Q: What does r²SCAN give for KMo$_{6}$S$_{12}$ [P$\bar{1}$]?
A: The formation energy from the elements is -0.9 eV/atom.

Q: What does r²SCAN give for Gd(CN2)F [Pnma]?
A: The shear modulus is 23 GPa and the Young's modulus E is 62 GPa.

Q: What does a hydrogen-like model (on r2SCAN+rVV10's band mass) give for Br on S's site in Ac2TeS2 [P-3m1] (remark: a hydrogen-like estimate)?
A: The Br donor level below the conduction band minimum (HSE06) is 0.04 eV and the ionisation energy of the defect's deepest level with respect to the nearer band edge (HSE06) is 0.04 eV.

Task: estimate the r²SCAN result for Lu2Zn4HfO4S5 [C222].
Answer: formation energy from the elements -2.2 eV/atom

Q: What does r²SCAN give for Ti47VCoGe47 [Pm]?
A: The ρ$_{calc}$ is 6.29 g/cc, the cohesive energy E$_{c}$ is 4.90 eV/atom and the DOS at the Fermi level is 0.302 per eV per atom.

Q: What does GGA-PBEsol give for spinel GaV$_{2}$O$_{4}$?
A: The atomic volume is 10 Å³ per atom.

Task: estimate the r²SCAN result for Cu$_{2}$VO$_{4}$ [I4$_{1}$/amd].
Answer: atomic volume 11 Å³ per atom

Task: estimate the r²SCAN result for the (2-1-13) surface of Li8HfO6 [R-3] (remark: on (2−1−13), C next to Li, H to O).
Answer: r2SCAN activation energy for CH$_{4}$ dissociation from the gas phase 0.89 eV, DFT-r2SCAN reaction barrier for CH$_{4}$ dissociation from the adsorbed molecular precursor 0.99 eV, TS energy for CH$_{4}$ bond scission calculated with the r2SCAN meta-GGA 0.89 eV and r2SCAN energy of CH$_{4}$ fragments coadsorbed on neighboring sites 0.88 eV

Q: What does r²SCAN give for Ti$_{2}$WB$_{5}$ [Cmcm]?
A: The atomic volume is 9 Å³ per atom.

Task: estimate the r²SCAN result for LiVMoO$_{6}$ [Cm].
Answer: formation energy from the elements -2.3 eV/atom

Task: estimate the r2SCAN, quasi-harmonic to first order result for Mg$_{5}$Zn$_{3}$O$_{8}$ [P4/mmm].
Answer: direction-averaged linear expansion coefficient α$_{L}$(300 K) computed with the r2SCAN functional 11.3 ×10⁻⁶ K⁻¹, r²SCAN mean coefficient of linear thermal expansion (CLTE) between 300 and 1000 K 13.2 ×10⁻⁶ K⁻¹, r2SCAN Grüneisen parameter γ at 300 K 1.69 and r2SCAN thermal pressure coefficient at 300 K 5.75 MPa/K

Q: What does r²SCAN give for GdLu3O6 [Ia-3]?
A: The shear modulus is 70 GPa and the Young's modulus E is 184 GPa.

Task: estimate the r2SCAN+rVV10 result for Rb$_{2}$Nb$_{40}$Sb$_{11}$Te$_{4}$I$_{2}$ [Imm2].
Answer: average surface energy of the equilibrium crystal shape 0.33 J m-2, percentage of total facet area from the dominant form in the equilibrium morphology 88 %, degree of flatness of the equilibrium particle shape 12.77, elongation of the equilibrium crystal shape 1.01 and ECS sphericity 0.38

Task: estimate the r²SCAN result for Cu$_{4}$GeS$_{4}$ [P2$_{1}$/c].
Answer: formation energy from the elements -0.3 eV/atom

Q: What does HSE give for AgInGeS4 [Pna21]?
A: The computed direct gap E$_{g}$^dir is 2.33 eV.

Q: What does r²SCAN give for HgBeF4 [I41/a]?
A: The self-trapping energy of the hole polaron is 0.98 eV and the depth of the in-gap state of the self-trapped hole is 3.44 eV.

Q: What does r2SCAN (on a learned potential's structures, which DFT didn't relax again where its forces were small, with any size correction from that potential's own relaxations) give for CaRu$_{2}$O$_{6}$ [P$\bar{3}$1m] (remark: here with no correction for the supercell's size)?
A: The lowest energy barrier for long-range migration of interstitial Cu is 0.34 eV.

Task: estimate the r2SCAN+rVV10, against HSE06's band edges result for interstitial H in Be4TeSe3 [R3m].
Answer: donor level below the CBM 1.79 eV, E$_{A}$ − E$_{V}$ 0.51 eV, deepest defect transition level, from the nearer of the VBM and CBM 0.51 eV and formation energy of H_i⁺ at the VBM 1.84 eV

Task: estimate the r²SCAN result for Cs$_{3}$Cu$_{6}$Ti$_{2}$ReTe$_{4}$Se$_{8}$(001) [P1].
Answer: E$_{surf}$ 0.2 J m-2

Q: What does r²SCAN give for PdBi3 [C2/c]?
A: The magnetic moment is 0.0 μB per atom.

Task: estimate the r2SCAN+rVV10 result for the (010) surface of Rb2PdAu2 [Cmce].
Answer: E$_{surf}$ 0.3 J m-2

Q: What does r²SCAN give for Mg$_{4}$ZnO$_{5}$ [P$\bar{1}$]?
A: The formation energy from the elements is -2.7 eV/atom.

Q: What does r²SCAN give for GaAlN2 [I-42d]?
A: The atomic volume is 11 Å³ per atom.

Q: What does r²SCAN give for Co$_{4}$Ni$_{4}$PtAl(010) [Cmmm]?
A: The E$_{surf}$ is 2.1 J m-2.

Q: What does r²SCAN give for Mg$_{4}$Ir$_{6}$PtAs$_{6}$(321) [Im$\bar{3}$m]?
A: The E$_{surf}$ is 1.1 J m-2.

Q: What does r²SCAN give for Na$_{9}$CaZr$_{24}$N$_{36}$ [P2]?
A: The formation energy from the elements is -1.6 eV/atom.

Task: estimate the r²SCAN result for MgNiPt$_{2}$ [I4/mmm].
Answer: magnetic moment 0.3 μB per atom

Task: estimate the r2SCAN+rVV10 result for cubic SrGeO$_{3}$.
Answer: formation energy from the elements -2.5 eV/atom

Q: What does HSE give for CuHgI3 [C2221]?
A: The computed E$_{gap}$ is 1.8 eV.

Q: What does HSE give for Mn$_{2}$Ti$_{3}$O$_{8}$ [P4$_{3}$32]?
A: The formation energy from the elements is -2.8 eV/atom.

Task: estimate the r²SCAN result for Pb$_{3}$Ru$_{3}$O$_{10}$ [Imm2].
Answer: K$_{0}$ 144 GPa

Task: estimate the GGA-PBEsol result for Co$_{10}$Ni$_{2}$BP$_{11}$ [Pm].
Answer: formation energy from the elements -0.6 eV/atom